Simulation summary

Within DFT-PBEsol, Ge1 Si6 (R3m) ((0001)-plane biaxial strain: -1%) is found to have a strain normal to the (0001) plane of 0.438 %. Within Stillinger-Weber (force field), Cd1 Hg1 Se1 Te1 (P3m1) is found to have a volume of 31 Å³/atom.